First-principles data

reaction Ti(N(CH3)2)* → Ti(CH3NCH2)* + H* on Al-terminated Al3Ti(110) | rev-vdW-DF2 (remark: this method missed its lab check; the program warned about an electronic state; the barrier may be too low, as DFT didn't follow the whole path) | barrier height from the adsorbed reactant to the transition state 0.54 eV
CH3N* → CH3* + N* on Cu(111) | r2SCAN+rVV10//rev-vdW-DF2 (remark: the same calculation in rev-vdW-DF2 missed its lab check) | barrier height from the adsorbed reactant to the transition state 2.15 eV
reaction AlH(N(CH3)2)2* → AlH(N(CH3)2)* + N(CH3)2* on Al-terminated γ-TiAl(110) | r2SCAN+rVV10//rev-vdW-DF2 (remark: the same calculation in rev-vdW-DF2 missed its lab check; the slab's lower magnetic state isn't used) | barrier height from the adsorbed reactant to the transition state 1.15 eV | E_TS − E(gas-phase reactant) -2.01 eV
the reaction CH2CH* → CH2* + CH* on Si-terminated hexagonal MoSi2(10-11) | RPBE//rev-vdW-DF2 | barrier height from the adsorbed reactant to the transition state 1.01 eV